Computed values

According to r2SCAN with semicore states, an In atom (bonded to 6 O at 2.09 to 2.40 Å) in amorphous In-Ga-Zn oxide (In:Ga:Zn = 5:1:3) (defect-free, quenched sample 4) (remark: such values missed their lab check, which had only other elements; a learned potential made the glass) has a quadrupole coupling C_Q of ¹¹⁵In of -307 MHz.
At the r2SCAN meta-GGA level, an In atom (bonded to 5 O; 3.07 Å from the defect) at interstitial H (charge +1; as a hydroxyl; nearest metals Zn at 2.5 Å, In at 2.7 Å, Ga at 2.8 Å, Ga at 3.0 Å and In at 3.1 Å) in amorphous indium gallium zinc oxide with an atomic ratio of In:Ga:Zn = 3:1:2 (remark: such values missed their lab check, which had only other elements; a learned potential made the glass; the structure isn't a minimum in HSE06) shows a quadrupole coupling C_Q of ¹¹⁵In of 242 MHz and a field-gradient asymmetry η of 0.46.
At the r2SCAN with semicore states level, an In atom (bonded to 5 O at 2.07 to 2.37 Å) in amorphous indium gallium zinc oxide with an atomic ratio of In:Ga:Zn = 4:2:3 (defect-free, melt-quenched sample 4) (remark: such values missed their lab check, which had only other elements; a learned potential made the glass) shows a quadrupole coupling C_Q of ¹¹⁵In of -137 MHz.
At the LAK on r2SCAN geometries level, an In atom (with a share of the trapped electrons; neighbours O at 2.03, 2.12 and 2.18 Å; nearest metal Ga at 2.83 Å; 3.03 Å from the defect) at interstitial H (charge -1; as a hydroxyl; nearest metals Ga at 2.6 Å, In at 2.9 Å, In at 3.0 Å, Ga at 3.8 Å and Zn at 3.8 Å) in low-density amorphous structure of InGaZnO₄ at 4.75 grams per cubic centimetre (remark: such values missed their lab check, which had only other elements; a learned potential made the glass; metals trap two of the electrons, and in HSE06 such forms are almost never as stable as charge +1) shows a quadrupole coupling C_Q of ¹¹⁵In of -239 MHz and a field-gradient asymmetry η of 0.84.
At the LAK on r2SCAN geometries level, an In atom (bonded to 5 O; 3.91 Å from the defect) at an O vacancy (charge 0; the missing O was bonded to 3 Ga; nearest metals Ga at 1.4 Å, Ga at 1.5 Å, Ga at 2.3 Å, Ga at 2.7 Å and Ga at 3.4 Å) in amorphous In-Ga oxide (In:Ga = 1:5) (remark: such values missed their lab check, which had only other elements; a learned potential made the glass; includes a lasting rearrangement of the glass) shows a quadrupole coupling C_Q of ¹¹⁵In of -304 MHz.
According to HSE06 on r2SCAN geometries, an In atom (bonded to 5 O at 2.07 to 2.19 Å) in amorphous indium gallium zinc oxide with an atomic ratio of In:Ga:Zn = 3:2:1 (defect-free, melt-quenched sample 1) (remark: such values missed their lab check, which had only other elements; a learned potential made the glass) has a quadrupole coupling C_Q of ¹¹⁵In of 203 MHz.
At the LAK on r2SCAN geometries level, an In atom (with a share of the trapped electrons; neighbours O at 2.15, 2.17, 2.51 and 2.52 Å; nearest metal In at 3.09 Å; 1.71 Å from the defect) at an O vacancy (charge 0; the missing O was bonded to 3 In; nearest metals In at 1.7 Å, In at 2.1 Å, In at 2.3 Å, In at 3.3 Å and In at 4.0 Å) in a-In₂O₃ (remark: such values missed their lab check, which had only other elements; a learned potential made the glass; the structure isn't a minimum in HSE06; it may ionize in a larger cell; the sign means little, as η is near 1) shows a quadrupole coupling C_Q of ¹¹⁵In of -285 MHz and a field-gradient asymmetry η of 0.86.
According to LAK on r2SCAN geometries, an In atom (bonded to 5 O at 2.08 to 2.24 Å) in a-In-Zn-O (cation ratio In:Zn = 1:1) (defect-free, melt-quenched sample 3) (remark: such values missed their lab check, which had only other elements; a learned potential made the glass) has a quadrupole coupling C_Q of ¹¹⁵In of 292 MHz.
According to LAK on r2SCAN geometries, an In atom (bonded to 5 O at 2.04 to 2.22 Å) in amorphous In-Ga oxide (In:Ga = 2:1) (defect-free, quenched sample 1) (remark: such values missed their lab check, which had only other elements; a learned potential made the glass) has a quadrupole coupling C_Q of ¹¹⁵In of 116 MHz.
According to r2SCAN meta-GGA, an In atom (neighbours O at 2.04, 2.10, 2.11 and 2.34 Å; H at 1.87 Å; nearest metal In at 3.36 Å; 1.87 Å from the defect) at interstitial H (charge -1; as H on metal; nearest metals In at 1.9 Å, In at 2.0 Å, In at 2.7 Å, In at 2.9 Å and In at 3.4 Å) in a-In-Zn-O (cation ratio In:Zn = 5:1) (remark: such values missed their lab check, which had only other elements; a learned potential made the glass; usually not the lowest form at this charge; includes a lasting rearrangement of the glass) has a quadrupole coupling C_Q of ¹¹⁵In of 80 MHz and a field-gradient asymmetry η of 0.40.
According to r2SCAN meta-GGA, an In atom (bonded to 5 O; 3.33 Å from the defect) at interstitial H (charge -1; as a hydroxyl; nearest metals In at 2.5 Å, In at 2.6 Å, Zn at 2.6 Å, Zn at 2.8 Å and In at 2.9 Å) in amorphous indium gallium zinc oxide with an atomic ratio of In:Ga:Zn = 1:1:2 (remark: such values missed their lab check, which had only other elements; a learned potential made the glass; metals trap two of the electrons, and in HSE06 such forms are almost never as stable as charge +1) has a quadrupole coupling C_Q of ¹¹⁵In of -220 MHz and a field-gradient asymmetry η of 0.12.
At the r2SCAN meta-GGA level, an In atom (bonded to 6 O; 3.32 Å from the defect) at an O vacancy (charge +2; the missing O was bonded to 3 In and 1 Ga; nearest metals Ga at 2.1 Å, In at 2.5 Å, In at 2.5 Å, In at 2.6 Å and Zn at 2.8 Å) in amorphous In-Ga-Zn oxide (In:Ga:Zn = 4:1:1) (remark: such values missed their lab check, which had only other elements; a learned potential made the glass) shows a quadrupole coupling C_Q of ¹¹⁵In of -240 MHz and a field-gradient asymmetry η of 0.57.